Calculated properties

compound; symmetry; system; method; remark; result
tetragonal Cu2InGaS4; I-4; conduction-band electrons; HSE06 + SOC; -; "thermoelectric power (TEP) at 900 K with doping of 1e+18 per cubic centimetre -422 μV K⁻¹; thermoelectric power (TEP) at 900 K with doping of 1e+19 per cubic centimetre -232 μV K⁻¹; thermoelectric power (TEP) at 900 K with doping of 1e+20 per cubic centimetre -86 μV K⁻¹"
Tl4V2O7; P-3m1; electrons; r²SCAN + SOC; -; "thermoelectric power (TEP) at 900 K with doping of 1e+18 per cubic centimetre -687 μV K⁻¹; thermoelectric power (TEP) at 900 K with doping of 1e+19 per cubic centimetre -489 μV K⁻¹; thermoelectric power (TEP) at 900 K with doping of 1e+20 per cubic centimetre -293 μV K⁻¹; thermoelectric power (TEP) at 900 K with doping of 1e+21 per cubic centimetre -120 μV K⁻¹"
open-framework silicon (Si24); -; conduction-band electrons; r²SCAN + SOC; The undoped crystal's own electrons and holes change the coefficient by 10 μV/K or more up to 10¹⁹ per cm³ at 900 K, and the second set's often at heavier doping and lower temperature too. Those values hang on the gap, and on giving electrons and holes the same relaxation time. r2SCAN usually makes a gap too narrow. HSE06 gives these bands a gap of 1.03 eV; "thermoelectric power (TEP) at 900 K with doping of 1e+18 per cubic centimetre -265 μV K⁻¹; thermoelectric power (TEP) at 900 K with doping of 1e+19 per cubic centimetre -437 μV K⁻¹; thermoelectric power (TEP) at 900 K with doping of 1e+20 per cubic centimetre -256 μV K⁻¹; thermoelectric power (TEP) at 900 K with doping of 1e+21 per cubic centimetre -92 μV K⁻¹"
rhombohedral Zn3In2Te6; R3; conduction-band electrons; r²SCAN + SOC; -; "thermoelectric power (TEP) at 900 K with doping of 1e+18 per cubic centimetre -531 μV K⁻¹; thermoelectric power (TEP) at 900 K with doping of 1e+19 per cubic centimetre -353 μV K⁻¹; thermoelectric power (TEP) at 900 K with doping of 1e+20 per cubic centimetre -226 μV K⁻¹; thermoelectric power (TEP) at 900 K with doping of 1e+21 per cubic centimetre -111 μV K⁻¹"
tetragonal LaAlO3 (lanthanum aluminate); I4/mcm; conduction-band electrons; HSE06 + SOC; -; "thermoelectric power (TEP) at 900 K with doping of 1e+18 per cubic centimetre -543 μV K⁻¹; thermoelectric power (TEP) at 900 K with doping of 1e+19 per cubic centimetre -346 μV K⁻¹; thermoelectric power (TEP) at 900 K with doping of 1e+20 per cubic centimetre -163 μV K⁻¹"
rhombohedral YWN3; R3c; conduction-band electrons; r²SCAN + SOC; -; "thermoelectric power (TEP) at 900 K with doping of 1e+18 per cubic centimetre -729 μV K⁻¹; thermoelectric power (TEP) at 900 K with doping of 1e+19 per cubic centimetre -530 μV K⁻¹; thermoelectric power (TEP) at 900 K with doping of 1e+20 per cubic centimetre -333 μV K⁻¹; thermoelectric power (TEP) at 900 K with doping of 1e+21 per cubic centimetre -146 μV K⁻¹"
monoclinic AgSnAsTe3; P21/m; holes in the valence band; r²SCAN + SOC; The undoped crystal's own electrons and holes change the coefficient by 10 μV/K or more up to 10¹⁹ per cm³ at 600 K and up to 10²⁰ at 900 K, and the second set's often at heavier doping and lower temperature too. Those values, of which some even have their sign reversed, hang on the gap, and on giving electrons and holes the same relaxation time. r2SCAN usually makes a gap too narrow. HSE06 gives these bands a gap of 0.54 eV; "thermoelectric power (TEP) at 900 K with doping of 1e+18 per cubic centimetre -101 μV K⁻¹; thermoelectric power (TEP) at 900 K with doping of 1e+19 per cubic centimetre -54 μV K⁻¹; thermoelectric power (TEP) at 900 K with doping of 1e+20 per cubic centimetre 202 μV K⁻¹; thermoelectric power (TEP) at 900 K with doping of 1e+21 per cubic centimetre 115 μV K⁻¹"
monoclinic TaNb3V4O20; Pm; holes in the valence band; HSE06 + SOC; -; "thermoelectric power (TEP) at 900 K with doping of 1e+18 per cubic centimetre 785 μV K⁻¹; thermoelectric power (TEP) at 900 K with doping of 1e+19 per cubic centimetre 587 μV K⁻¹; thermoelectric power (TEP) at 900 K with doping of 1e+20 per cubic centimetre 389 μV K⁻¹; thermoelectric power (TEP) at 900 K with doping of 1e+21 per cubic centimetre 193 μV K⁻¹"
monoclinic C18H12N6O4Zn; C2; conduction-band electrons; HSE06 + SOC; The electrons are so heavy that they may hop rather than move in bands, which the calculation assumes; "thermoelectric power (TEP) at 900 K with doping of 1e+18 per cubic centimetre -763 μV K⁻¹; thermoelectric power (TEP) at 900 K with doping of 1e+19 per cubic centimetre -564 μV K⁻¹; thermoelectric power (TEP) at 900 K with doping of 1e+20 per cubic centimetre -366 μV K⁻¹; thermoelectric power (TEP) at 900 K with doping of 1e+21 per cubic centimetre -163 μV K⁻¹"
monoclinic Ca(OH)2 (calcium hydroxide); C2/c; holes in the valence band; HSE06 + SOC; -; "thermoelectric power (TEP) at 900 K with doping of 1e+18 per cubic centimetre 841 μV K⁻¹; thermoelectric power (TEP) at 900 K with doping of 1e+19 per cubic centimetre 642 μV K⁻¹; thermoelectric power (TEP) at 900 K with doping of 1e+20 per cubic centimetre 444 μV K⁻¹; thermoelectric power (TEP) at 900 K with doping of 1e+21 per cubic centimetre 251 μV K⁻¹"
tetragonal Ba2ZnF6; I4/mmm; conduction-band electrons; r²SCAN + SOC; -; "thermoelectric power (TEP) at 900 K with doping of 1e+18 per cubic centimetre -572 μV K⁻¹; thermoelectric power (TEP) at 900 K with doping of 1e+19 per cubic centimetre -375 μV K⁻¹; thermoelectric power (TEP) at 900 K with doping of 1e+20 per cubic centimetre -188 μV K⁻¹; thermoelectric power (TEP) at 900 K with doping of 1e+21 per cubic centimetre -56 μV K⁻¹"
monoclinic Bi10Mo3O24; C2; holes in the valence band; HSE06 + SOC; The holes are so heavy that they may hop rather than move in bands, which the calculation assumes; "thermoelectric power (TEP) at 900 K with doping of 1e+18 per cubic centimetre 819 μV K⁻¹; thermoelectric power (TEP) at 900 K with doping of 1e+19 per cubic centimetre 620 μV K⁻¹; thermoelectric power (TEP) at 900 K with doping of 1e+20 per cubic centimetre 422 μV K⁻¹; thermoelectric power (TEP) at 900 K with doping of 1e+21 per cubic centimetre 223 μV K⁻¹"
hexagonal RbSnIO6; P6322; holes in the valence band; HSE06 + SOC; The holes are so heavy that they may hop rather than move in bands, which the calculation assumes; "thermoelectric power (TEP) at 900 K with doping of 1e+18 per cubic centimetre 848 μV K⁻¹; thermoelectric power (TEP) at 900 K with doping of 1e+19 per cubic centimetre 649 μV K⁻¹; thermoelectric power (TEP) at 900 K with doping of 1e+20 per cubic centimetre 451 μV K⁻¹; thermoelectric power (TEP) at 900 K with doping of 1e+21 per cubic centimetre 253 μV K⁻¹"
orthorhombic Ag2S (silver sulfide); P212121; conduction-band electrons; r²SCAN + SOC; The undoped crystal's own electrons and holes change the coefficient by 10 μV/K or more up to 10¹⁹ per cm³ at 300 K, up to 10¹⁹ at 600 K and up to 10²⁰ at 900 K, and the second set's often at heavier doping and lower temperature too. Those values hang on the overlap, and on giving electrons and holes the same relaxation time. r2SCAN can close a real gap. HSE06 gives these bands a gap of 0.11 eV; "thermoelectric power (TEP) at 900 K with doping of 1e+18 per cubic centimetre -53 μV K⁻¹; thermoelectric power (TEP) at 900 K with doping of 1e+19 per cubic centimetre -59 μV K⁻¹; thermoelectric power (TEP) at 900 K with doping of 1e+20 per cubic centimetre -84 μV K⁻¹"
matlockite lead chlorofluoride; -; holes in the valence band; HSE06 + SOC; -; "thermoelectric power (TEP) at 900 K with doping of 1e+18 per cubic centimetre 803 μV K⁻¹; thermoelectric power (TEP) at 900 K with doping of 1e+19 per cubic centimetre 604 μV K⁻¹; thermoelectric power (TEP) at 900 K with doping of 1e+20 per cubic centimetre 406 μV K⁻¹; thermoelectric power (TEP) at 900 K with doping of 1e+21 per cubic centimetre 213 μV K⁻¹"
cubic barium zirconate; -; holes in the valence band; r²SCAN + SOC; -; "thermoelectric power (TEP) at 900 K with doping of 1e+18 per cubic centimetre 861 μV K⁻¹; thermoelectric power (TEP) at 900 K with doping of 1e+19 per cubic centimetre 663 μV K⁻¹; thermoelectric power (TEP) at 900 K with doping of 1e+20 per cubic centimetre 465 μV K⁻¹; thermoelectric power (TEP) at 900 K with doping of 1e+21 per cubic centimetre 268 μV K⁻¹"
monoclinic Ca4Mg[B4O6(OH)6](CO3)2; C2/m; holes in the valence band; r²SCAN + SOC; The holes are so heavy that they may hop rather than move in bands, which the calculation assumes; "thermoelectric power (TEP) at 900 K with doping of 1e+18 per cubic centimetre 796 μV K⁻¹; thermoelectric power (TEP) at 900 K with doping of 1e+19 per cubic centimetre 597 μV K⁻¹; thermoelectric power (TEP) at 900 K with doping of 1e+20 per cubic centimetre 399 μV K⁻¹; thermoelectric power (TEP) at 900 K with doping of 1e+21 per cubic centimetre 203 μV K⁻¹"
Lu2MgGe2; P4/mbm; electrons; r²SCAN + SOC; The undoped crystal's own electrons and holes change the coefficient by 10 μV/K or more up to 10²¹ per cm³ at 300 K, up to 10²¹ at 600 K and up to 10²¹ at 900 K, and the second set's often at heavier doping and lower temperature too. Those values, of which some even have their sign reversed, hang on the overlap, and on giving electrons and holes the same relaxation time. r2SCAN can close a real gap. HSE06 gives these bands no gap; "thermoelectric power (TEP) at 900 K with doping of 1e+18 per cubic centimetre 7 μV K⁻¹; thermoelectric power (TEP) at 900 K with doping of 1e+19 per cubic centimetre 7 μV K⁻¹; thermoelectric power (TEP) at 900 K with doping of 1e+20 per cubic centimetre 7 μV K⁻¹; thermoelectric power (TEP) at 900 K with doping of 1e+21 per cubic centimetre 7 μV K⁻¹"
tetragonal CaAgSeF; P4/nmm; conduction-band electrons; HSE06 + SOC; -; "thermoelectric power (TEP) at 900 K with doping of 1e+18 per cubic centimetre -484 μV K⁻¹; thermoelectric power (TEP) at 900 K with doping of 1e+19 per cubic centimetre -290 μV K⁻¹; thermoelectric power (TEP) at 900 K with doping of 1e+20 per cubic centimetre -121 μV K⁻¹"
orthorhombic SrMgSn; Pnma; holes in the valence band; r²SCAN + SOC; The undoped crystal's own electrons and holes change the coefficient by 10 μV/K or more up to 10¹⁹ per cm³ at 300 K, up to 10²⁰ at 600 K and up to 10²⁰ at 900 K, and the second set's often at heavier doping and lower temperature too. Those values, of which some even have their sign reversed, hang on the overlap, and on giving electrons and holes the same relaxation time. r2SCAN can close a real gap. HSE06 gives these bands no gap; "thermoelectric power (TEP) at 900 K with doping of 1e+18 per cubic centimetre -45 μV K⁻¹; thermoelectric power (TEP) at 900 K with doping of 1e+19 per cubic centimetre -37 μV K⁻¹; thermoelectric power (TEP) at 900 K with doping of 1e+20 per cubic centimetre 36 μV K⁻¹; thermoelectric power (TEP) at 900 K with doping of 1e+21 per cubic centimetre 67 μV K⁻¹"
Dy(OH)2Cl; P21/m; electrons; HSE06; -; "thermoelectric power (TEP) at 900 K with doping of 1e+18 per cubic centimetre -640 μV K⁻¹; thermoelectric power (TEP) at 900 K with doping of 1e+19 per cubic centimetre -443 μV K⁻¹; thermoelectric power (TEP) at 900 K with doping of 1e+20 per cubic centimetre -251 μV K⁻¹; thermoelectric power (TEP) at 900 K with doping of 1e+21 per cubic centimetre -99 μV K⁻¹"
tetragonal BeZnSi2P4; I-4; conduction-band electrons; HSE06 + SOC; -; "thermoelectric power (TEP) at 900 K with doping of 1e+18 per cubic centimetre -648 μV K⁻¹; thermoelectric power (TEP) at 900 K with doping of 1e+19 per cubic centimetre -450 μV K⁻¹; thermoelectric power (TEP) at 900 K with doping of 1e+20 per cubic centimetre -257 μV K⁻¹; thermoelectric power (TEP) at 900 K with doping of 1e+21 per cubic centimetre -100 μV K⁻¹"
GaAl3N4; Pm; electrons; HSE06 + SOC; -; "thermoelectric power (TEP) at 900 K with doping of 1e+18 per cubic centimetre -477 μV K⁻¹; thermoelectric power (TEP) at 900 K with doping of 1e+19 per cubic centimetre -283 μV K⁻¹; thermoelectric power (TEP) at 900 K with doping of 1e+20 per cubic centimetre -114 μV K⁻¹"
orthorhombic CsBF4 (cesium tetrafluoroborate); Pnma; holes in the valence band; HSE06 + SOC; The holes are so heavy that they may hop rather than move in bands, which the calculation assumes; "thermoelectric power (TEP) at 900 K with doping of 1e+18 per cubic centimetre 907 μV K⁻¹; thermoelectric power (TEP) at 900 K with doping of 1e+19 per cubic centimetre 708 μV K⁻¹; thermoelectric power (TEP) at 900 K with doping of 1e+20 per cubic centimetre 510 μV K⁻¹; thermoelectric power (TEP) at 900 K with doping of 1e+21 per cubic centimetre 311 μV K⁻¹"